When a neutral titanium vacancy defect in TiNbCo<sub>4</sub>Ag<sub>2</sub> (space group No. 115) (32-atom simulation cell, with respect to the elemental phases) is calculated with r²SCAN (remark: doubtful), the ΔE<sub>f</sub> is 2.02 eV.
We ran LDA on Ga3NPAs (space group Imm2) and found that its calculated band-gap energy is 0.00 eV.
When AgBS<sub>2</sub> (space group No. 122) is calculated with LDA, the cell volume per atom is 15.3 Å³ per atom.
We ran HSE on a neutral arsenic-on-antimony antisite in Al<sub>4</sub>P<sub>2</sub>AsSb (space group No. 82) (40-atom simulation cell, with respect to the elemental phases) (remark: doubtful: it includes the strain energy of another functional's geometry) and found that its ΔE<sub>f</sub> is -0.86 eV.
We ran r²SCAN on As substituting for P (next to 1 B) in InAlBP3 (space group P3m1) (1 in 27) and found that its cell parameter a is 3.756 Å, its cell length c is 9.475 Å, its avg. dopant–NN distance is 2.058 Å and its relative variation of the volume per atom is 0.460 %.
When a neutral iron-on-iridium antisite in Fe<sub>3</sub>Ir (space group No. 225) (32-atom host supercell) is calculated with GGA-PBEsol, the electronic density of states near the Fermi level (within about 0.4 eV) is 0.869 states/eV per atom, the electron spin polarization in an energy window around E<sub>F</sub> is 4.99 %, the total spin magnetic moment of the cell is 70.04 μB and the highest spin magnetic moment among all atomic sites is 2.699 μB.
When Ti<sub>2</sub>CO (space group No. 123) is calculated with r²SCAN, the aggregate shear-wave velocity V<sub>S</sub> is 5.768 km s⁻¹ and the θ<sub>D</sub>^el is 885.3 K.
When a substitutional barium impurity at the lanthanum site in LiLa<sub>2</sub>FeO<sub>6</sub> (space group No. 148) (1 of 8 replaced) is calculated with PBEsol+DMFT (remark: not the ground state), the largest local d moment surviving at long times in the paramagnet is 2.788 μB and the largest instantaneous d-shell moment m<sub>inst</sub> is 3.069 μB.
When Zr4CuAs (space group P4/mcc) is calculated with r²SCAN, the cell parameter a is 6.555 Å and the cell length c is 5.454 Å.
We ran LDA on Hf2NiAsP (space group P63/mmc) and found that its electronic density of states near the Fermi level (within about 0.2 eV) is 0.217 states/eV per atom.
We ran r²SCAN+rVV10 on a neutral sulfur-on-tungsten antisite (next to 6 Te) in W<sub>2</sub>STe<sub>3</sub> (space group No. 31) (24-atom simulation cell, with respect to the elemental phases) and found that its ΔE<sub>f</sub> is 2.05 eV.
We ran HSE on a neutral indium vacancy defect in Ca<sub>5</sub>Cu<sub>2</sub>In (space group No. 69) (32-atom host supercell) and found that its electronic density of states near the Fermi level (within about 0.4 eV) is 0.548 states/eV per atom.